| Crystal | Symmetry | System | Method | Remark | Result |
|---|---|---|---|---|---|
| As4O2SeS3 | Cm | - | HSE06+D3 | doubtful: the cell and its end members may not have kept one structure | energy of mixing ΔE_mix (reference states: As2OS2 and As2OSe2, both in space group C2/m) 5.039 meV atom⁻¹ |
| Co5Ni4Ag3 | Cm, monoclinic | - | BEEF-vdW | - | mean density of states in a window of roughly ±0.4 eV centred on EF 1.098 states/eV per atom; spin polarization near the Fermi level -70.14 %; highest spin magnetic moment among all atomic sites 1.708 μ_B |
| SrZnB2O5 | C2, monoclinic | neutral native zinc interstitial, 27 atoms per supercell, pure elements as reference | DFT-HSE06 | doubtful: it includes the strain energy of another functional's geometry | defect formation enthalpy ΔHf 2.71 eV |
| ordered Hg0.25Zn0.75S | Pm, monoclinic | neutral native sulfur interstitial, 32 atoms per supercell, pure elements as reference | DFT-HSE06 | - | defect formation enthalpy ΔHf 1.94 eV |
| TaNb2Si2 | P4/mbm, tetragonal | - | DFT-r2SCAN | - | formation energy from the elements -0.69 eV/atom |
| Sc3SiC | Pm-3m, cubic | indium substitutional on silicon, substitution level 1/7 | DFT-r2SCAN | - | unit cell dimension a 4.436 Å; average distance from the dopant site to its 12 nearest neighbors 3.174 Å; change in average atomic volume 1.180 % |
| KNaZnSe2 | - | (001) film, about 8 Å thick (on the ordered crystal's own axes) | DFT-HSE06 | - | electron affinity (EA) 2.35 eV |
| YPdZn | P-62m, hexagonal | - | r2SCAN+D3(BJ) | - | formation energy from the elements -0.76 eV/atom |
| TaIr2Cu | I4/mmm, tetragonal | neutral iridium-site vacancy, 32-atom supercell | DFT-PBEsol | - | mean density of states in a window of roughly ±0.4 eV centred on EF 0.606 states/eV per atom |
| La4AuBr5(010) | C2/m, monoclinic | 4.1 Å thick | vdW-DF2 | doubtful: it includes the strain energy of another functional's geometry | surface formation energy 0.56 J m-2 |
| CdZn2O3 | Pm | N substituting for O (site 4 of 6), 16.7% N | BLYP | - | calculated HOMO-LUMO gap 0.000 eV |
| YSn3 | - | (111)-oriented slab, t ≈ 11 Å, outermost Sn atoms replaced with Ga | DFT-r2SCAN | - | work function 3.77 eV |
| Ta5Nb2Co6 | R-3m | (10-11) surface, 4.2 Å film | HSE03 | doubtful: it includes the strain energy of another functional's geometry | surface formation energy 2.31 J m-2 |
| MgTiPd14 | P4/mmm, tetragonal | neutral oxygen at an interstitial site, 32-atom supercell | DFT-r2SCAN | - | mean density of states in a window of roughly ±0.4 eV centred on EF 1.011 states/eV per atom |
| Ba2AuSb | P4/mmm | - | SevenNet-0 (machine-learned potential) | - | Hill shear modulus 8.41 GPa; E_VRH 22.88 GPa; elastic stiffness c11 37.82 GPa; elastic stiffness c12 19.89 GPa; elastic stiffness c13 22.41 GPa; elastic stiffness c33 42.42 GPa |
| Fe3Pt4Cu | P4/mmm, tetragonal | - | rMS-RPBEl | - | mean density of states in a window of roughly ±0.4 eV centred on EF 0.651 states/eV per atom; spin polarization near the Fermi level -31.38 %; highest spin magnetic moment among all atomic sites 3.104 μ_B |